Formula; Symmetry; Case; Method; Remark; ΔE_sub [eV]
C14 TaCo2; -; Sn_Co center (site 2 of 2), 1/24 substitution; r²SCAN; -; 0.83
orthorhombic MgCdSTe; I2_12_12_1, no. 24; As_S center, 1/8 substitution; PBEsol; -; 2.50
anti-CdI2-type Ti2O; P-3m1, no. 164; N_O center, 1/9 substitution; HSE06; -; 1.29
orthorhombic MgHg2SSe2; Cmc2_1, no. 36; In_Hg center, 1/12 substitution; HSE06; doubtful: it includes the strain energy of another functional's geometry; -0.05
PtNi7Ge5Si3; Pm; Fe substituting for Ni (site 2 of 7), 1 in 14; vdW-DF2; doubtful: it includes the strain energy of another functional's geometry; 0.54
alpha-MoB2; -; Sb_Mo center, 1/18 substitution; PET-MAD-S 1.6 (machine-learned potential); -; 5.67
orthorhombic BaGa2Se4; Cccm, no. 66; S_Se center (site 1 of 2), 1/16 substitution; r2SCAN+D3(BJ); doubtful: it includes the strain energy of another functional's geometry; -0.30
trigonal Pt4SSe5Te2; P3m1, no. 156; As_Se center (site 1 of 5), 1/15 substitution; r2SCAN+SOC; doubtful: it includes the strain energy of another functional's geometry; 0.14
orthorhombic SrMg2Pd; Cmcm, no. 63; Ca_Sr center, 1/8 substitution; PBEsol; -; -0.04
La3Bi2S; P-3m1; Se substituting for S, 1 in 4; PET-OMat-S (machine-learned potential); -; 0.16
hexagonal Ti2Sn; P6_3/mmc, no. 194; Bi_Sn center, 1/12 substitution; LDA; doubtful: it includes the strain energy of another functional's geometry; 0.90
triclinic BaCu2Sb2Se6; P-1, no. 2; Bi_Se center (next to 1 Cu and 2 Sb), 1/18 substitution; optPBE-vdW; doubtful: it includes the strain energy of another functional's geometry; 1.05
orthorhombic BaHgSnS4; Ama2, no. 40; K_Ba center, 1/4 substitution; HSE06; doubtful: a missing or small moment may come from starting with too little spin, or none; 4.28
trigonal MoN; P31c, no. 159; Pt_Mo center (site 1 of 2), 1/24 substitution; r2SCAN+SOC; doubtful: it includes the strain energy of another functional's geometry; 4.14
tetragonal NiGe; P4/nmm, no. 129; Cu_Ni center, 1/16 substitution; PET-OMat-S (machine-learned potential); -; 0.81
beta-MgMoO4; C2/m; V substituting for Mo (site 2 of 2), 1 in 4; HSE06; -; 0.87